At the RPBE on r2SCAN+rVV10 geometries level, a ferroelectric Pca2_1 Hf0.5Zr0.5O2(001) film sandwiched between Mo(110) electrodes under short-circuit conditions (8 cation planes thick, ordered alloy, bcc Mo strained to fit the film, single domain, polarization counted from cubic fluorite, with Si in place of all the outermost cations at its top interface, polarized away from the top interface) (remark: not checked against measurements) shows an internal electric field along the film normal (positive along the polarization) of -0.1 MV/cm.

According to TASK on r2SCAN+rVV10 geometries, a shorted capacitor of wurtzite Al0.67Sc0.33N (0001) between Rh-ended RhAl(001) electrodes (8 cation planes thick, ordered alloy with zigzag chains of the rarer cation, CsCl-type RhAl strained to fit the film, abrupt single-domain model) (remark: not checked against measurements; the electrode is strained by up to 5.3%) has an internal electric field along the film normal (positive along the polarization) of -5.9 MV/cm.

At the RPBE on r2SCAN+rVV10 geometries level, a short-circuited Pd(001)/KNbO3(001)/Pd(001) capacitor with a tetragonal P4mm film (17 cation planes thick, ending in NbO2, fcc Pd strained to fit the film, abrupt single-domain model) (remark: not checked against measurements; sensitive to the k-mesh; carriers spilled into the film in r2SCAN+rVV10, so barriers and fields reflect a pinned band edge, not the interface) shows an internal electric field along the film normal (positive along the polarization) of -1.1 MV/cm.

At the LDA on r2SCAN+rVV10 geometries level, a shorted thin-film capacitor of wurtzite-structured Zn0.67Mg0.33O(0001) with Ti-terminated TiN(111) as top and bottom electrodes (monodomain film with 8 cation planes, chemically ordered with the minority cation in zigzag chains, lattice mismatch taken up by straining the rocksalt TiN) (remark: not checked against measurements; the electrode is strained by up to 6.1%; an interface reacted; carriers spilled into the film in r2SCAN+rVV10, so barriers and fields reflect a pinned band edge, not the interface) shows an internal electric field along the film normal (positive along the polarization) of 6.8 MV/cm.

According to RPBE on r2SCAN+rVV10 geometries, a shorted capacitor of polar (Pca21) Hf0.5Zr0.5O2 (001) between Zr-ended ZrB2(0001) electrodes (8 cation planes thick, ordered alloy, AlB2-type ZrB2 strained to fit the film, abrupt single-domain model, polarization counted from cubic fluorite) (remark: not checked against measurements; the film became distorted at an interface) has an internal electric field along the film normal (positive along the polarization) of -2.1 MV/cm.

According to r2SCAN+rVV10, a short-circuited Pt(001)/PbTiO3(001)/Pt(001) capacitor with a tetragonal P4mm film (9 cation planes thick, ending in PbO, fcc Pt strained to fit the film, abrupt single-domain model) (remark: not checked against measurements; the film is so thin that its interfaces distort its middle) has an internal electric field along the film normal (positive along the polarization) of -1.6 MV/cm.

At the TASK on r2SCAN+rVV10 geometries level, a short-circuited Ag(001)/BaTiO3(001)/Ag(001) capacitor with a tetragonal P4mm film (tFE = 16 cation layers, TiO2 bottom termination, BaO top termination, fcc Ag strained to the FE lattice, sharp interfaces, single domain, P↑ (spontaneously flipped from P↓)) (remark: not checked against measurements; carriers spilled into the film in r2SCAN+rVV10, so barriers and fields reflect a pinned band edge, not the interface) shows an internal electric field along the film normal (positive along the polarization) of 0.0 MV/cm.

According to r2SCAN+rVV10, a shorted capacitor of wurtzite Al0.75Y0.25N (0001) between Si-ended CoSi2(111) electrodes (8 cation planes thick, ordered alloy with zigzag chains of the rarer cation, fluorite-type CoSi2 strained to fit the film, abrupt single-domain model) (remark: not checked against measurements; an electrode reconstructed) has an internal electric field along the film normal (positive along the polarization) of 3.2 MV/cm.